compound, space group, system, functional, remark, result
AsSe, "P21/c, no. 14", under 2 GPa pressure, rev-vdW-DF2, -, directionally averaged hole effective mass (harmonic mean) 0.598 m₀
BeTe, F-43m, +2.4% uniaxial strain along [110], WC, -, directionally averaged hole effective mass (harmonic mean) 0.282 m₀
LaBa2SbO6, "Fm-3m, no. 225", -, GAM, doubtful, directionally averaged hole effective mass (harmonic mean) 1.753 m₀
ordered AlP0.2Sb0.8, "R3m, no. 160", (0001)-plane biaxial strain: +1%, r2SCAN+rVV10, -, directionally averaged hole effective mass (harmonic mean) 0.224 m₀
C14H22CuN4, "P-1, no. 2", under 1 GPa pressure, LDA, doubtful, directionally averaged hole effective mass (harmonic mean) 5.989 m₀
Pb4MgSSe4, "I4/m, no. 87", (001)-plane biaxial strain: -1%, SG4, -, directionally averaged hole effective mass (harmonic mean) 0.175 m₀; energy difference ΔE with respect to the unstrained lattice 2.642 meV atom⁻¹; mean in-plane stress (negative in compression) -1.620 GPa
C4H8N2O4, "C2/m, no. 12", "+1.2% shear, axes [100] and [010]", rVV10, doubtful, directionally averaged hole effective mass (harmonic mean) 5.265 m₀
Rb2SeI6, "Fm-3m, no. 225", -, HSEsol, doubtful, directionally averaged hole effective mass (harmonic mean) 0.723 m₀
CO2, R-3c, at 1 GPa, LDA, -, directionally averaged hole effective mass (harmonic mean) 4.441 m₀
thortveitite-type V2Zn2O7, -, (001)-plane biaxial strain: -4.5%, GLLB-SC, -, directionally averaged hole effective mass (harmonic mean) 2.977 m₀
BiAuO2, "P63/mmc, no. 194", -, LDA+U, -, directionally averaged hole effective mass (harmonic mean) 1.429 m₀
MgB4, "Pnma, no. 62", -, r²SCAN, -, directionally averaged hole effective mass (harmonic mean) 0.240 m₀
CoPbCsH6, "Cm, no. 8", -, GGA-PBEsol, doubtful, directionally averaged hole effective mass (harmonic mean) 2.705 m₀
PtSnS3Se, "Pm, no. 6", -, rev-vdW-DF2, -, directionally averaged hole effective mass (harmonic mean) 0.425 m₀; median photon energy hν for optical transitions 2.912 eV
CdRb2GeSe4, "I-4, no. 82", -, r²SCAN, -, directionally averaged hole effective mass (harmonic mean) 0.806 m₀; median photon energy hν for optical transitions 5.504 eV
n-butane (C4H10), -, under 1 GPa pressure, rVV10, doubtful, directionally averaged hole effective mass (harmonic mean) 3.845 m₀
BSe, "R-3m, no. 166", under 4 GPa pressure, PBEsol+D3, -, directionally averaged hole effective mass (harmonic mean) 0.452 m₀
Hg5ZnBe2S8, "C2, no. 5", -, SG4, -, directionally averaged hole effective mass (harmonic mean) 0.262 m₀
CH8N4O4S, P-1, -, rVV10, doubtful: the cell isn't fully relaxed, directionally averaged hole effective mass (harmonic mean) 6.055 m₀
Fe3TiHfP2, "R3m, no. 160", -, LDA, -, directionally averaged hole effective mass (harmonic mean) 0.526 m₀
Nb2FeS6, "Cm, no. 8", "under uniaxial strain of +1.6% in the [010] direction, other dimensions fixed", LDA, doubtful, directionally averaged hole effective mass (harmonic mean) 1.869 m₀
Ge8H24N6NiO4, P-1, -, r2SCAN+rVV10, -, directionally averaged hole effective mass (harmonic mean) 3.283 m₀; maximum local spin moment 1.555 μ_B
BiSeO, "I4/mmm, no. 139", -, PBEsol+D3(BJ), doubtful: the gap is so narrow that the bands may be inverted, directionally averaged hole effective mass (harmonic mean) 0.138 m₀
Ca3Ti2O7, Imm2, -, LDA, -, directionally averaged hole effective mass (harmonic mean) 1.394 m₀